DFT results

| Crystal | Space group | Case | Method | Remark | Result |
|---|---|---|---|---|---|
| H3O⁺-mediated Si–O bond hydrolysis in Si(OH)3–OSi(OH)3 (SiO2 cluster model) in aqueous solution | - | 4 additional explicit water molecules, 1 M etchant, associative mechanism | ωB97M-V/SMD//B3LYP-D4 | this method missed its lab check; probably too high, as the hydronium must stay beside the bond | ΔG of the reactant complex vs. separated reactants (25 °C) 12.4 kJ/mol; ΔG_TS1 relative to the sum of the isolated reactants (Si–O bond making, T = 25 °C) 66.7 kJ/mol; Gibbs free energy of the first intermediate (adduct) relative to the separated reactants at 25 °C 60.8 kJ/mol; Gibbs free energy of the second intermediate (adduct) relative to the separated reactants at 25 °C 72.1 kJ/mol; ΔG(INT3, adduct) vs. separated reactants at 25 °C 80.0 kJ/mol; ΔG(isolated reactants → Si–O cleavage TS4) at 25 °C 80.9 kJ/mol |
| wurtzite Al0.67Sc0.33N with Mg on 12.5% of the cation sites and compensating vacancies on 4.17% of the N sites | - | stress-free, one quasi-random Al26Sc16Mg6N46 cell | r²SCAN+rVV10 | - | open-circuit LA velocity along c, vL^D 8.12 km s⁻¹ |
| biaxially strained H-covered Si(001)-(2×1), ε = −1.5% | - | reaction SiCl2(g) + H* → SiHCl2* (insertion in a surface bond) at a surface Si atom, surface supercell of 2.29 nm² | HSE06-D3(BJ)//r²SCAN+rVV10 | not checked against measurements | E_ads before reaction (negative = bound) -0.91 eV; overall reaction energy, from the separated reactants to the product -2.17 eV |
| Pd3In | Pm-3m | r2SCAN structure | r²SCAN+SOC | - | resistivity–mean free path product, constant-λ approximation 10.2 ×10⁻¹⁶ Ω m² |
| initially bare anatase TiO2(101), after replacing 1.7 O per nm² by 2 F each | - | removal of one surface atom as TiF4(g), 1.16 nm² cell | RPBE//r²SCAN+rVV10 | not checked against measurements; an upper bound | energy of removal at the most favourable site found, using surface ligands where any are needed 2.66 eV |
| gaseous TeCl3 | - | name: tellurium trichloride | ωB97X-D3(BJ) | - | minimum Te–Cl distance between central atom and ligand 2.283 Å; largest Te–Cl separation between centre and ligand 2.405 Å; smallest angle subtended at tellurium by two bonded chlorine atoms 90 degrees; largest angle subtended at Te by two Cl atoms 152 degrees |
| the gas-phase dissociative ionization e⁻ + TaCl3(NEtMe) → TaCl2(NEtMe)⁺ + Cl + 2 e⁻ | - | - | r²SCAN-D4//ωB97X-D3(BJ) | not checked against measurements | Eth (thermochemical, 0 K) 11.04 eV |
| BCl3 + SiH2Cl2 → BCl2SiHCl2 + HCl (silylation, gas phase) | - | - | ωB97X-D3(BJ) | - | r_B–Si (new bond in product 1) 2.01 Å; B–Si Mayer bond order in the first product (new bond) 0.89; Hirshfeld charge of B in the first product 0.06 e; distance between the newly bonded H and Cl atoms in the second product 1.28 Å; Mayer's bond order for the new hydrogen-chlorine bond in the second-listed product 0.99 |
| rutile SnO2 | P42/mnm | Ta on Sn's site, charge +1, no free-carrier scattering, 1e20 defects/cm³ | r²SCAN + T-matrix and Boltzmann transport | this method missed its lab check on dopants that give free carriers | average mass-only phonon-defect scattering rate at 1.5 THz 0.28 ns⁻¹; average mass-only phonon-defect scattering rate at 2 THz 1.3 ns⁻¹; average mass-only phonon-defect scattering rate at 3 THz 18 ns⁻¹; average mass-only phonon-defect scattering rate at 4 THz 17 ns⁻¹; average mass-only phonon-defect scattering rate at 6 THz 13 ns⁻¹; average mass-only phonon-defect scattering rate at 8 THz 11 ns⁻¹ |
| the aqueous equilibrium [Pb(H2O)6]²⁺ + C3H3N2⁻ ⇌ [Pb(C3H4N2)(OH)(H2O)2]⁺ + 3 H2O | - | ligand, in any protonation state: imidazole | r²SCAN-D4/SMD//B3LYP-D4 with 12 explicit outer waters | the same calculation in ωB97M-V/SMD missed its lab check; the method's mean absolute error on like measurements is 1.9 log units | log10 of the complex formation constant at 25 °C 11.0 |
| adsorbate-free Ge(100) with buckled Ge-Ge dimers in a p(2×2) arrangement | - | Mo atom (in ClMoO2; bonded to 2 O and Cl, and to 2 Ge of the surface) of the adsorbed product of the step MoO2Cl2 → MoO2Cl* + Cl*, coverage = 0.78/nm2 | HSE06 ΔSCF on r²SCAN+rVV10 geometries | its lab check passed, but had no case like this; its calibration, in a metal, may not carry over; the product may have lower forms; less sure, as electrons probably drifted into a level that the hole pulls down; less sure for a transition metal in a compound | Mo 3d5/2 core ionization energy (relative to the vacuum level of the surface with no adsorbate, calibrated using one experimental peak) 235.48 eV |
| Mg-doped InP (F-43m, 6.1×10²⁰ cm⁻³, 3.12% of In sites substituted) | - | periodic dopant array, charge state q = 0, cell fixed to the undoped r2SCAN+rVV10 lattice, no SOC | LAK on r²SCAN geometries | not checked against measurements | VBM shift upon doping, with host-core alignment 0.036 eV; spectral weight retained by the valence band edge 99 %; projection of the VBM state onto Mg 0.3 %; ΔE_CBM (doped minus undoped, host cores aligned) 0.078 eV; remaining spectral weight at the bottom of the conduction band 98 %; Mg character at the bottom of the conduction band 0.2 % |
| a free-standing (110) film of 8 cation layers cut from polar orthorhombic (Pca21) HfO2 | - | polar axis c, with 3 × (O replaced by NH) on each face per 36 Å² cell | HSE06 on r²SCAN+rVV10 geometries | not checked against measurements; sensitive to the arrangement of H; the k-mesh can miss a band edge | average ionization potential of the two surfaces 5.92 eV; E_vac − E_CBM averaged over both faces 1.38 eV; theoretical Eg (counting any surface states) 4.54 eV |
| ScHI2/Al3Sc(111) with mixed Al/Sc termination | - | - | rev-vdW-DF2 | this method missed its lab check | reaction energy of formation from solid scandium, gaseous HI and gaseous H2 -5.42 eV |
| amorphous In-Ga-Zn oxide (In:Ga:Zn = 10:1:1) | - | O atom (bonded to 3 In and 1 Zn; 3.05 Å from the defect) at an O vacancy holding one H (charge -1; as H on metal; the missing O was bonded to 3 In; nearest metals Ga at 1.6 Å, In at 2.1 Å, In at 2.1 Å, In at 2.2 Å and In at 3.9 Å) | LAK on r²SCAN geometries | such values missed their lab check; a learned potential made the glass; it may ionize in a larger cell; metals trap two of the electrons, and in HSE06 such forms are almost never as stable as charge +1 | oxygen-17 quadrupolar coupling C_Q 2.05 MHz |
| Al | Fm-3m | step running along the [010] direction on the (100) facet, mean for Al atoms coordinated by 8 atoms within 3.41 Å, non-reconstructed (401) vicinal with single-height steps separating terraces of width 8.0 Å | DFT-PBEsol | - | outward relaxation perpendicular to the vicinal surface relative to the bulk-terminated position 0.01 Å; average bond length change relative to bulk 0.0 % |
| one Fe atom on free-standing monolayer 1H-MoSe2 with two neighbouring empty Se columns | - | - | r²SCAN+rVV10 | this method missed its lab check | adsorption energy at the most stable site, relative to the isolated atom (positive = bound) 4.40 eV; ΔETS for atom permeation, referenced to the gas-phase atom -3.85 eV; energy relative to bulk Fe at its deepest site 0.48 eV; transition-state energy for passing through the sheet, relative to bulk Fe 1.03 eV; lowest-energy-site energy with respect to an adatom on the pristine monolayer -2.73 eV; energy relative to an adatom on the pristine sheet at the transition state for passing through -2.18 eV |
| an isolated pair of neutral H and Rh atoms | - | lowest electronic state found, spin-unrestricted | scalar-relativistic r²SCAN | - | excess of α over β electrons at an interatomic distance of 1.2 Å 2; excess of α over β electrons at an interatomic distance of 1.3 Å 2 |
| hexagonal GaN | - | K substitutional on Ga, total magnetization (μB): 1 for q = -1, 0 for q = -2 | DFT-r2SCAN | such energies were too low in their lab check | vertical emission energy for radiative electron capture at charge state -1 0.67 eV; optical ionization energy (vertical) for electron detrapping from charge -2 1.56 eV; vertical emission energy for radiative hole capture at charge state -2 0.80 eV; Franck-Condon photoionization energy for hole release from charge -1 1.70 eV |
| scission of a ring bond in cyclo[C(CH2CH3)(O)CHCCHCH]*, yielding CH3CH2C(O)CHCCHCH*, on Ir(211) | - | - | harmonic transition-state theory on rev-vdW-DF2 | this method missed its lab check on barriers | log10 of the rate constant of the forward reaction in s⁻¹ at 200 °C 5.2; log10 of the rate constant of the forward reaction in s⁻¹ at 300 °C 6.7; log10 of the rate constant of the forward reaction in s⁻¹ at 400 °C 7.7; log10 kr (s⁻¹) for the reverse reaction at 300 °C -2.1 |
| amorphous Al2O3 between TaN(001) electrodes | - | N atom (bonded to 5 Ta at 2.07 to 2.26 Å; in the electrode's outer plane) in a stack | DFT-r2SCAN | one small model of the interface; the stack has a lower, rebuilt form | q_Bader(N) in the ground state -1.72 e |
| reduced-density amorphous InGaZnO4 (ρ = 4.75 g cm⁻³) | - | Zn atom (bonded to 4 O; to 3 O without the defect; 2.45 Å from the defect) at interstitial H (charge -1; as a hydroxyl; nearest metals Zn at 2.4 Å, In at 2.7 Å, Ga at 3.0 Å, Zn at 3.4 Å and Zn at 4.0 Å) | DFT-r2SCAN | such values missed their lab check; a learned potential made the glass; metals trap two of the electrons, and in HSE06 such forms are almost never as stable as charge +1; includes a lasting rearrangement of the glass | ⁶⁷Zn quadrupole coupling C_Q (eQV_zz/h) 45.8 MHz; quadrupole asymmetry parameter η 0.32 |
| breakdown of SiI(CH3)3 already adsorbed on copper (111) into SiI(CH3)2* and CH3* | - | - | r²SCAN+rVV10//rev-vdW-DF2 | the same calculation in rev-vdW-DF2 missed its lab check; only an estimate, as no saddle converged | activation energy from the adsorbed reactant 0.93 eV; apparent activation barrier, referenced to the gas-phase reactant 0.08 eV |
| isolated system of one neutral gallium atom and one neutral hafnium atom | - | lowest state found, E_int/Vnn, with Vnn the nuclear repulsion energy | scalar-relativistic r²SCAN | not checked against measurements | ratio of the interatomic potential to the unscreened nuclear Coulomb repulsion at 0.35 Å 0.0854; ratio of the interatomic potential to the unscreened nuclear Coulomb repulsion at 0.4 Å 0.0657; ratio of the interatomic potential to the unscreened nuclear Coulomb repulsion at 0.45 Å 0.0516; ratio of the interatomic potential to the unscreened nuclear Coulomb repulsion at 0.5 Å 0.0412; ratio of the interatomic potential to the unscreened nuclear Coulomb repulsion at 0.6 Å 0.0264; ratio of the interatomic potential to the unscreened nuclear Coulomb repulsion at 0.7 Å 0.0168 |